{"formula": "monoclinic NbTiSbO6", "sg": "C2", "xc": "r2SCAN", "formation energy per atom [eV/atom]": -2.6}
{"formula": "tetragonal Pb2CaSrS4", "sg": "P4mm", "case": "carriers: both", "xc": "a calculation of masses (PBEsol's bands fitted to HSE06's, with spin-orbit coupling)", "min[E_CB2(k) − E_CB1(k)] for k near the CBM (HSE06, up to 5 eV) [eV]": 0.13, "average effective mass of holes with the HSE06 hybrid functional [m_0]": 0.23, "minimum effective mass of holes over all directions at the HSE06 level [m_0]": 0.16, "maximum effective mass of holes over all directions with the HSE06 hybrid functional [m_0]": 4.20, "m*_DOS,h (HSE06) [m_0]": 1.04, "assured valence-band density of states effective mass at the HSE06 level [m_0]": 1.04}